DFT results

| compound | space group | system | theory | remark | result |
|---|---|---|---|---|---|
| alpha-quartz SiO2 | #154 | defect pair of a substitutional Mg impurity at the Si site and a substitutional P impurity at the Si site, charge -1, C1 symmetry, local vibrational mode: the highest of 2, mainly a stretch of O-P | HSE06 at r²SCAN's lattice | its lab check passed, but had no case like this; may lie within the host's longitudinal optical band | wave number within the harmonic approximation 1311 cm⁻¹ |
| alpha-Al2O3 | - | defect pair of a substitutional C impurity at the Al site and a substitutional Y impurity at the Al site, charge +1, C1 symmetry, local vibrational mode: the 2nd highest of 3 | RPBE at r²SCAN's lattice | its lab check passed, but had no case like this | wave number within the harmonic approximation 1384 cm⁻¹ |
| 4H-SiC | #186 | defect pair of a substitutional Cl impurity at the C site and a H interstitial, 4H polytype, charge -1, C1 but nearly Cs symmetry, local vibrational mode: the 2nd highest of 3 | RPBE at r²SCAN's lattice | - | wave number within the harmonic approximation 1400 cm⁻¹ |
| Si | - | defect pair of a Si vacancy and a F interstitial, charge +1, Cs symmetry, local vibrational mode: the only one, mainly a stretch of Si-F | RPBE at r²SCAN's lattice | the structure may be metastable in r2SCAN | harmonic wavenumber for a supercell of 64 lattice sites with single-k-point sampling 643 cm⁻¹ |
| a-Si3N4 surface model with NH2 and NH terminations (areal densities of 4.3 and 4.3 nm⁻², respectively) | - | band of the bend of NH bonded to two Si (the highest in wavenumber of 3 such; one mode per cell), 1.2 nm² surface cell | r²SCAN+rVV10 | such values missed their lab check in r2SCAN+rVV10; one small patch, and a learned potential made the glass | wave number (harmonic) 1186 cm⁻¹ |
| hydroxylated (-111)-oriented monoclinic HfO2 surface with 2.3 × 10¹⁴ terminal and 2.3 × 10¹⁴ bridging OH per cm² | - | band of the scissor of CH2 bonded to C and Zn (one mode per cell) at the reacting site after the step O-H* + ZnEt2 → O-ZnEt* + C2H6, 1.3 nm² surface cell | DFT-PBEsol | such values missed their lab check in r2SCAN+rVV10; the product may have lower forms | wave number (harmonic) 1386 cm⁻¹ |
| bare Ru(0001) surface | - | band of the skeletal bend at N bonded to two C and two Ru (mixed with the antisymmetric Ru-N stretch of N bonded to two C and two Ru; one mode per cell) at the reacting site after the step Hf(NMe2)4 → Hf(NMe2)3* + NMe2*, 1.0 nm² surface cell | rev-vdW-DF2 | such values missed their lab check in r2SCAN+rVV10; the product may have lower forms | wave number (harmonic) 398 cm⁻¹ |
| GaN(0001) with OH and H2O coadsorbed in a 3:1 ratio and occupying all top-layer Ga sites | - | band of the Ga-O stretch of OH bonded to Ga (mixed with the torsion of OH bonded to Ga; motion of the slab's own bonds; 10 modes per cell), 1.0 nm² surface cell | DFT-PBEsol | the slab has an unscreened polarization field | intensity-weighted centroid of the harmonic frequencies 580 cm⁻¹ |